At the r2SCAN+SOC level, Zr₆SiP₂ in P6̄2m shows an energy of formation of -1.05 eV per atom.
At the rev-vdW-DF2 level, ordered ZrS₀.₅Se₁.₅ in Pm shows an energy of formation of -1.45 eV per atom.
According to SevenNet-l3i5 (machine-learned potential), Ti5MoFe6 in Immm has an energy of formation of -0.38 eV per atom.
At the DFT (PBEsol) level, PbSi₆CGe₆ in R3m shows an energy of formation of 0.31 eV per atom.
According to MACE-MPA-0 (machine-learned potential), ordered Sr₀.₅Ca₀.₅Sn₂ in P2/m has an energy of formation of -0.47 eV per atom.
According to r2SCAN-L, MnAl2Ge in P63/mmc (remark: doubtful: it includes the strain energy of another functional's geometry) has an energy of formation of -0.10 eV per atom.
At the DFT (PBEsol) level, Bi₂PS₂ in C2/m shows an energy of formation of -0.22 eV per atom.
At the SevenNet-0 (machine-learned potential) level, Ba₃NdZn₄ in P4/mmm shows an energy of formation of -0.22 eV per atom.
At the WC level, orthorhombic LaTaO₄ (remark: doubtful: it includes the strain energy of another functional's geometry) shows an energy of formation of -3.36 eV per atom.
According to r2SCAN+SOC, LuCuBi₂ in P4/nmm has an energy of formation of -0.30 eV per atom.
At the DFT (PBEsol) level, ordered Hf₀.₁₂₅Ti₀.₈₇₅S in P6̄m2 shows an energy of formation of -1.64 eV per atom.
According to vdW-DF-C09, FePt₆Hg in P4/mmm (remark: doubtful: it includes the strain energy of another functional's geometry) has an energy of formation of -0.14 eV per atom.
At the rev-vdW-DF2 level, Au2Bi2O2SSe in P4mm shows an energy of formation of -0.61 eV per atom.
At the DFT (r2SCAN) level, V₂Au₃Zn in P4/mmm shows an energy of formation of -0.15 eV per atom.
According to DFT (PBEsol), Cd₃Al₂S₅Se in R3 has an energy of formation of -0.80 eV per atom.
According to DFT (r2SCAN), V₄CrS₄ in I4/m has an energy of formation of -0.92 eV per atom.
At the hybrid DFT (HSE06) level, Li₃MoO₃H₃ in R3 shows an energy of formation of -1.23 eV per atom.
At the DFT (r2SCAN) level, CdIn₂GeSb₄ in I4̄2m shows an energy of formation of -0.13 eV per atom.
According to DFT (PBEsol), NaVCoP₂ in I4̄m2 has an energy of formation of -0.56 eV per atom.
According to PBEsol+D3(BJ), Cu2Ga2S3Te in C2 has an energy of formation of -0.52 eV per atom.
At the MACE-MPA-0 (machine-learned potential) level, Tl₂LiCrH₆ in P3̄m1 shows an energy of formation of 0.05 eV per atom.
At the PET-OMat-S (machine-learned potential) level, MoNiCu₅ in Cm shows an energy of formation of 0.15 eV per atom.
At the BEEF-vdW level, LiScTiCoCu2Al3 in Pm shows an energy of formation of -0.32 eV per atom.
According to r2SCAN+rVV10, cubic double perovskite Ba₂ZnWO₆ has an energy of formation of -2.79 eV per atom.
According to PET-OMAD-S (machine-learned potential), RbKHgSb in F-43m has an energy of formation of -0.27 eV per atom.
According to r2SCAN+D3(BJ), ordered ScSbS₁.₅Te₁.₅ in P2/m has an energy of formation of -1.00 eV per atom.
At the r2SCAN+D3(BJ) level, C3H3BrN2O3 in P21/m shows an energy of formation of -0.12 eV per atom.
At the RPA@r2SCAN level, ordered Mg₀.₅Zn₀.₅Pd in Fm3̄m shows an energy of formation of -0.69 eV per atom.
At the HSE06+D3(BJ) level, C₁₀H₁₂N₂Se₄ in P1̄ (remark: doubtful: it includes the strain energy of another functional's geometry) shows an energy of formation of 0.01 eV per atom.
At the BEEF-vdW level, TiTa₂Se₄ in C2/m (remark: doubtful: it includes the strain energy of another functional's geometry) shows an energy of formation of -0.81 eV per atom.
According to BEEF-vdW, Lu₂Co₃NiSi₄ in I2₁2₁2₁ (remark: doubtful: it includes the strain energy of another functional's geometry) has an energy of formation of -0.75 eV per atom.
At the DFT (PBEsol) level, KTcCl₆ in R3̄m shows an energy of formation of -0.96 eV per atom.